## amorphous multicomponent oxide with In, Ga and Zn cations in a mole ratio of 1:2:1, Zn atom (neighbours O at 1.91, 1.96, 2.04 and 2.05 Å; nearest metal Ga at 2.98 Å; 2.41 Å from the defect) at interstitial H (charge +1; as a hydroxyl; nearest metals Zn at 2.4 Å, Ga at 2.5 Å, In at 2.7 Å, Zn at 2.8 Å and Zn at 2.9 Å)
r2SCAN meta-GGA results
remark: not checked against measurements; a learned potential made the glass; without the cell's charged background, about 0.2 eV higher per unit of positive charge; with the core hole its sign may differ
Zn 1s XPS binding energy shift (initial-state approximation) referenced to the mean of all Zn sites in the defect-free film: 0.83 eV
Zn 1s BE shift (initial state only, same atom, defective minus pristine): 0.43 eV

## ligand-exchange pathway from WHCl<sub>4</sub> + BH<sub>3</sub> to WH<sub>2</sub>Cl<sub>3</sub> + BH<sub>2</sub>Cl in the gas phase
ωB97X-D3(BJ) results
length of the reacting W–Cl bond in the first reactant: 2.25 Å
Mayer bond order of the first reactant's reacting tungsten–chlorine bond: 1.18
q(W) (Hirshfeld, reactant 1): 0.49 e
B–H interatomic distance for the bond undergoing reaction in the second reactant: 1.20 Å
Mayer bond order of the reacting B-H bond in the second reactant: 0.98
B Hirshfeld charge (reactant 2): 0.18 e